Within r2SCAN meta-GGA, TaS (#187) is found to have a difference in %R between polarizations (λ = 633 nm) of 23 points.
PbCuOSe (#139) was studied in r2SCAN meta-GGA, where its difference in %R between polarizations (λ = 555 nm) equals 28 points.
Within r2SCAN meta-GGA, ZnGa₄ON₄ (001) (#44) is found to have a γ_surf of 1.89 J/m^2.
Os2Al3 (I4/mmm) was studied in r2SCAN meta-GGA, where its electrical resistivity due to phonon scattering at room temperature in the direction of highest conductivity, calculated with r²SCAN equals 10.03 μΩ cm, its ratio of the largest to the smallest principal resistivity calculated with r2SCAN equals 4.14, its phonon contribution to the resistivity at 77 K (Ziman formula, r2SCAN meta-GGA) equals 1.89 μΩ cm, its temperature coefficient of the phonon-limited resistivity at room temperature in r2SCAN equals 0.381 % per K, its r2SCAN Drude scattering time τ at room temperature equals 18.8 fs and its r2SCAN plasma frequency equals 4.40 eV.